{"formula": "SnTa2V3", "sg": "P63/mmc, #194", "xc": "MACE-MPA-0 (machine-learned potential)", "compression modulus [GPa]": 183}
{"formula": "Pd2Si2Zr", "sg": "I4/mmm, #139", "xc": "PET-OMat-S (machine-learned potential)", "compression modulus [GPa]": 158}
{"formula": "ordered In0.5Ga0.25Al0.25P0.5As0.5", "sg": "C2, #5", "xc": "r²SCAN", "compression modulus [GPa]": 72}
{"formula": "SbTi5", "sg": "Cmmm, #65", "xc": "PET-MAD-S 1.6 (machine-learned potential)", "compression modulus [GPa]": 105}
{"formula": "Sr3CaO4", "sg": "Pm-3m", "xc": "SevenNet-0 (machine-learned potential)", "compression modulus [GPa]": 87}
{"formula": "Ba2InTe4", "sg": "P21/m, #11", "xc": "PET-OMat-S (machine-learned potential)", "compression modulus [GPa]": 23}
{"formula": "Nb7RuTa", "sg": "Imm2, #44", "xc": "PET-OMat-S (machine-learned potential)", "compression modulus [GPa]": 189}
{"formula": "PdNi2Au3Sn6", "sg": "P-3m1", "xc": "PET-OMat-S (machine-learned potential)", "compression modulus [GPa]": 87}
{"formula": "HgS3Zn2", "sg": "Cmc21, #36", "xc": "PET-OMat-S (machine-learned potential)", "compression modulus [GPa]": 62}
{"formula": "Bi3NiPt", "sg": "P21/m, #11", "xc": "MACE-MPA-0 (machine-learned potential)", "compression modulus [GPa]": 58}
{"formula": "AlAs5Ga4InN", "sg": "P3, #143", "xc": "PET-MAD-S 1.6 (machine-learned potential)", "compression modulus [GPa]": 74}
{"formula": "ordered Ba0.5Ca0.5Au", "sg": "Fm-3m, #225", "xc": "DFT-LDA", "compression modulus [GPa]": 57}
{"formula": "AlCo2Cu5", "sg": "R-3m, #166", "xc": "SevenNet-l3i5 (machine-learned potential)", "compression modulus [GPa]": 187}
{"formula": "PdPt2Sr4", "sg": "R-3m, #166", "xc": "r²SCAN", "compression modulus [GPa]": 45}
{"formula": "ordered Zr0.5Ti0.5Ge0.5Si1.5", "sg": "C2, #5", "xc": "MACE-MPA-0 (machine-learned potential)", "compression modulus [GPa]": 139}
{"formula": "Ta3Nb5W6", "sg": "Amm2", "xc": "PET-MAD-S 1.6 (machine-learned potential)", "compression modulus [GPa]": 161}